Computed values

ordered W0.4Mo0.6S1.8Se0.2 (Cm)
functional: PET-OMat-S+D3(BJ) (machine-learned potential)
bulk elastic modulus: 58 GPa

ordered Mg0.5Hg0.5Se (P21/m), cadmium replacing mercury, 1-in-8 replacement
functional: DFT-r2SCAN
energy of substitution: -0.7 eV

Cr3CN (Cmcm)
functional: DFT-PBEsol
volume: 9 Å³/atom

Ba2ZrS2Te2 (I4/mmm)
functional: DFT-PBEsol
volume: 30 Å³/atom

SiSn (Pnnm), (010) surface, 12.7 Å film, hydrogen-capped
functional: DFT-HSE06
calculated lowest direct bandgap: 1.423 eV
excess energy per unit surface area vs. the bulk and free H2 molecules: 0.260 J/m2

kyanite (Al2SiO5), lead replacing silicon (site 2 of 2), 1-in-4 replacement
functional: DFT-PBEsol
remark: doubtful: the cell isn't fully relaxed
calculated maximum gap around the Fermi energy: 2.667 eV
calculated energy gap between occupied and unoccupied states: 2.542 eV
measured: undoped Al2SiO5 (kyanite, P-1): band gap 9.4 eV (300 K, normal-incidence specular reflectance)

RuNiSi (P3m1), platinum replacing ruthenium (next to 5 Ni, 3 Ru and 6 Si), with 16.7% platinum
functional: DFT-HSE06
density of electronic states g(E) within roughly 0.4 eV on either side of the Fermi level: 0.367 states/eV per atom

BaTaRhO6 (P312), (11-20) surface, 7.9 Å film
functional: HISS
largest atomic spin magnetic moment: 0.417 μB

Ag2WSe4 (I-42m), 2D form, 1 monolayer
functional: rVV10
energy of cleavage: 0.4 J/m2

Hf2RhZn (P4/mmm)
functional: r²SCAN+rVV10+SOC
remark: doubtful: it includes the strain energy of another functional's geometry
E_form: -0.6 eV per atom

Pd3SbO8 (R-3m), neutral H interstitial, 24-atom cell
functional: DFT (LDA)
density of electronic states g(E) within roughly 0.4 eV on either side of the Fermi level: 0.343 states/eV per atom

(100)-oriented SrMg2Rh2 surface (P4/mbm), 7.8 Å thick film
functional: DFT-HSE06
density of electronic states g(E) within roughly 0.2 eV on either side of the Fermi level: 0.407 states/eV per atom

ordered In0.375Al0.625P (R3m), neutral missing phosphorus atom (site 3 of 8), periodic cell with 48 atoms
functional: DFT-r2SCAN
remark: doubtful
net spin magnetisation per cell: 1 μB

Hf2Zr3Se10 (C2/m), sheet, 2 layers
functional: rVV10
ionization potential: 5.7 eV

CrRh8 (I4/mmm)
functional: DFT-PBEsol
lowest optical-branch frequency at the BZ center (negative for an imaginary mode): 140.6 1/cm

A15 Nb3Pt, lead replacing niobium, with 4.17% lead
functional: DFT-PBEsol
density of electronic states g(E) within roughly 0.4 eV on either side of the Fermi level: 0.979 states/eV per atom

Zr4IrPt7Ag4 (C2/m), dopants on nearby sites
functional: MS-B86bl
density of electronic states g(E) within roughly 0.4 eV on either side of the Fermi level: 0.371 states/eV per atom

CrIr2 (P-62m), (10-10) surface, 6.2 Å film
functional: DFT-PBEsol
density of electronic states g(E) within roughly 0.2 eV on either side of the Fermi level: 1.298 states/eV per atom
DOS spin polarization near E_F: 18.73 %
largest atomic spin magnetic moment: 1.939 μB

(100)-oriented ZrNiGe surface (Pnma), 9.8 Å thick film
functional: GAM
work function: 4.2 eV

Mg3Y3Ir2Zn (P31m), neutral zinc self-interstitial, periodic cell with 27 atoms
functional: r²SCAN+SOC
density of electronic states g(E) within roughly 0.4 eV on either side of the Fermi level: 0.585 states/eV per atom

(010)-oriented VGaO3 surface (Cmcm), 18.1 Å thick film
functional: DFT-HSE06
remark: not the ground state
mean nearest-neighbor separation: 1.873 angstrom
slab thickness between the outermost nuclei: 16.35 angstrom
shortest interatomic contact: 1.820 angstrom

ordered Hf0.8Zr0.2Se1.6Te0.4 (Cm)
functional: r²SCAN+D3(BJ)-ATM
remark: doubtful: it includes the strain energy of another functional's geometry
E_form: -1.4 eV per atom

(11-20)-oriented SrGeF surface (R-3m), 8.1 Å thick film
functional: MS0
ionization potential: 3.2 eV

Ba2AgZn4Al3 (P-4m2), lithium replacing silver, 1-in-4 replacement
functional: PET-OMat-S (machine-learned potential)
energy of substitution: 0.0 eV

TaRuRh2 (P4/mmm)
functional: TM
density of electronic states g(E) within roughly 0.4 eV on either side of the Fermi level: 0.760 states/eV per atom

TaMnCoAl (F-43m)
functional: MACE-MPA-0 (machine-learned potential)
longitudinal sound velocity v_l (polycrystalline): 5.856 km s⁻¹
polycrystalline transverse sound velocity: 3.133 km s⁻¹
Debye characteristic temperature from elastic data: 441.9 K

β-MoSi2 (P6222), beryllium replacing silicon, 1-in-18 replacement
functional: DFT-HSE06
remark: doubtful: it includes the strain energy of another functional's geometry
energy of substitution: 0.1 eV

Sb4Se3Te3 (Immm), (010) surface, 12.1 Å film
functional: DFT-HSE06
remark: doubtful: it includes the strain energy of another functional's geometry
surface energy σ: 0.0 J/m2

CaIr2Sn2 (P4/nmm)
functional: DFT-PBEsol
E_form: -0.4 eV per atom

Co5Pt7 (Cm), iron replacing cobalt (site 4 of 5), 1-in-15 replacement
functional: DFT-HSE06
remark: doubtful: it includes the strain energy of another functional's geometry
energy of substitution: 0.6 eV

MoGaO4 (I41md)
functional: DFT-HSE06
remark: doubtful: it includes the strain energy of another functional's geometry
E_form: -1.9 eV per atom

(010)-oriented UReB4 surface (Cmmm), 9.3 Å thick film
functional: DFT-PBEsol
work function: 3.2 eV